Computed values

crystal	space group	method	result	measured
BaCoPuO6	P-31c	r2SCAN+U shifted to the HSE06 gap	static refractive index n(0) 2.24; high-frequency dielectric constant 5.03; refractive index at a wavelength of 589 nm 2.40; Δn (long-wavelength limit) 0.205; birefringence Δn at 589 nm 0.261; direct absorption edge (α = 1 μm⁻¹) 2.67 eV	-
Sr2CeThN4	P2/m	r2SCAN shifted to the HSE06 gap	static refractive index n(0) 2.65; high-frequency dielectric constant 7.03; refractive index at a wavelength of 589 nm 3.21; Δn (long-wavelength limit) 0.214; birefringence Δn at 589 nm 0.491; direct absorption edge (α = 1 μm⁻¹) 1.97 eV	-
hexagonal Na2CO3	P63/mmc	r2SCAN shifted to the HSE06 gap	static refractive index n(0) 1.50; high-frequency dielectric constant 2.26; refractive index at a wavelength of 589 nm 1.51; Δn (long-wavelength limit) 0.129; birefringence Δn at 589 nm 0.136; Abbe number 61	Na2CO3 (phase not stated): refractive index 1.535 (single value)
K2PtCl6-type K2SiH6	-	r2SCAN shifted to the HSE06 gap	static refractive index n(0) 1.69; high-frequency dielectric constant 2.85; refractive index at a wavelength of 589 nm 1.72; Abbe number 30; direct absorption edge (α = 1 μm⁻¹) 4.46 eV; calculated absorption edge offset above E_g 1.35 eV	-
tetragonal KTl2TaSe4	I-42m	r2SCAN shifted to the HSE06 gap + SOC	static refractive index n(0) 2.58; high-frequency dielectric constant 6.65; refractive index at a wavelength of 589 nm 2.85; Δn (long-wavelength limit) 0.219; birefringence Δn at 589 nm 0.302; direct absorption edge (α = 1 μm⁻¹) 2.77 eV	-
monoclinic C7H8N2O	P21	r2SCAN+rVV10 shifted to the HSE06 gap	static refractive index n(0) 1.76; high-frequency dielectric constant 3.08; refractive index at a wavelength of 589 nm 1.80; Δn (long-wavelength limit) 0.137; birefringence Δn at 589 nm 0.151; Abbe number 24	-
rhombohedral KNiAsO4	R-3	r2SCAN+U shifted to the HSE06 gap	static refractive index n(0) 1.70; high-frequency dielectric constant 2.89; refractive index at a wavelength of 589 nm 1.73; Δn (long-wavelength limit) 0.014; birefringence Δn at 589 nm 0.016; Abbe number 42	-
C10H24N2O2	P21	r2SCAN+rVV10 shifted to the HSE06 gap	static refractive index n(0) 1.58; high-frequency dielectric constant 2.51; refractive index at a wavelength of 589 nm 1.60; Δn (long-wavelength limit) 0.023; birefringence Δn at 589 nm 0.025; Abbe number 69	-
rhombohedral BaGeF6	R-3	r2SCAN shifted to the HSE06 gap	static refractive index n(0) 1.49; high-frequency dielectric constant 2.22; refractive index at a wavelength of 589 nm 1.50; Δn (long-wavelength limit) 0.018; birefringence Δn at 589 nm 0.018; Abbe number 110	-
orthorhombic KSrPO4	Pnma	r2SCAN shifted to the HSE06 gap	static refractive index n(0) 1.64; high-frequency dielectric constant 2.68; refractive index at a wavelength of 589 nm 1.65; Δn (long-wavelength limit) 0.011; birefringence Δn at 589 nm 0.011; Abbe number 76	-
monoclinic YAg2BiS4	P2/m	r2SCAN shifted to the HSE06 gap	static refractive index n(0) 3.11; high-frequency dielectric constant 9.65; refractive index at a wavelength of 589 nm 3.62; Δn (long-wavelength limit) 0.205; birefringence Δn at 589 nm 0.346; direct absorption edge (α = 1 μm⁻¹) 2.35 eV	-
monoclinic MgMn4Ta4Nb4O24	P2	r2SCAN+U shifted to the HSE06 gap	static refractive index n(0) 2.37; high-frequency dielectric constant 5.60; refractive index at a wavelength of 589 nm 1.99; Δn (long-wavelength limit) 0.292; birefringence Δn at 589 nm 0.542; direct absorption edge (α = 1 μm⁻¹) 1.36 eV	-
tetragonal NaCd2AlSe4	I-42m	r2SCAN+rVV10 shifted to the HSE06 gap	static refractive index n(0) 2.29; high-frequency dielectric constant 5.26; refractive index at a wavelength of 589 nm 2.46; Δn (long-wavelength limit) 0.033; birefringence Δn at 589 nm 0.011; direct absorption edge (α = 1 μm⁻¹) 2.50 eV	-
tetragonal La2OsO5	I4/m	r2SCAN shifted to the HSE06 gap	static refractive index n(0) 2.31; high-frequency dielectric constant 5.33; refractive index at a wavelength of 589 nm 2.53; Δn (long-wavelength limit) 0.226; birefringence Δn at 589 nm 0.492; direct absorption edge (α = 1 μm⁻¹) 2.07 eV	-
rhombohedral BiAlO3	R3m	r2SCAN shifted to the HSE06 gap	static refractive index n(0) 2.27; high-frequency dielectric constant 5.14; refractive index at a wavelength of 589 nm 2.34; Δn (long-wavelength limit) 0.048; birefringence Δn at 589 nm 0.065; Abbe number 24	-
Fr2KEuBr6	Fm-3m	r2SCAN+rVV10 shifted to the HSE06 gap	static refractive index n(0) 1.76; high-frequency dielectric constant 3.10; refractive index at a wavelength of 589 nm 1.44; direct absorption edge (α = 1 μm⁻¹) 1.82 eV; calculated absorption edge offset above E_g 0.08 eV; direct absorption edge (α = 10 μm⁻¹) 1.99 eV	-
Na2TlAlO4	I-4	r2SCAN shifted to the HSE06 gap	static refractive index n(0) 1.81; high-frequency dielectric constant 3.28; refractive index at a wavelength of 589 nm 1.88; Δn (long-wavelength limit) 0.012; birefringence Δn at 589 nm 0.017; Abbe number 14	-
FeSn2F11	Ibam	r2SCAN+U shifted to the HSE06 gap	static refractive index n(0) 1.53; high-frequency dielectric constant 2.35; refractive index at a wavelength of 589 nm 1.55; Δn (long-wavelength limit) 0.034; birefringence Δn at 589 nm 0.038; Abbe number 43	-
orthorhombic VF4	Pnnm	r2SCAN+U+rVV10 shifted to the HSE06 gap	static refractive index n(0) 1.62; high-frequency dielectric constant 2.61; refractive index at a wavelength of 589 nm 1.64; Δn (long-wavelength limit) 0.172; birefringence Δn at 589 nm 0.184; Abbe number 35	-
monoclinic CsRb2AcF6	C2/m	r2SCAN shifted to the HSE06 gap	static refractive index n(0) 1.43; high-frequency dielectric constant 2.03; refractive index at a wavelength of 589 nm 1.43; Δn (long-wavelength limit) 0.004; birefringence Δn at 589 nm 0.004; Abbe number 86	-
monoclinic Cs2Sc2US6	C2/m	r2SCAN+rVV10 shifted to the HSE06 gap	static refractive index n(0) 2.13; high-frequency dielectric constant 4.55; refractive index at a wavelength of 589 nm 2.23; Δn (long-wavelength limit) 0.157; birefringence Δn at 589 nm 0.212; direct absorption edge (α = 1 μm⁻¹) 2.63 eV	-
BiMg2RhO6	R3	r2SCAN shifted to the HSE06 gap	static refractive index n(0) 2.99; high-frequency dielectric constant 8.95; refractive index at a wavelength of 589 nm 4.61; Δn (long-wavelength limit) 0.087; birefringence Δn at 589 nm 2.287; direct absorption edge (α = 1 μm⁻¹) 1.27 eV	-
orthorhombic Bi3CoO7	Ama2	r2SCAN+U shifted to the HSE06 gap	static refractive index n(0) 2.73; high-frequency dielectric constant 7.43; refractive index at a wavelength of 589 nm 2.47; Δn (long-wavelength limit) 0.177; birefringence Δn at 589 nm 0.680; direct absorption edge (α = 1 μm⁻¹) 1.41 eV	-
TlIn2GaF6	R-3	r2SCAN shifted to the HSE06 gap	static refractive index n(0) 1.95; high-frequency dielectric constant 3.82; refractive index at a wavelength of 589 nm 2.06; Δn (long-wavelength limit) 0.263; birefringence Δn at 589 nm 0.347; Abbe number 12	-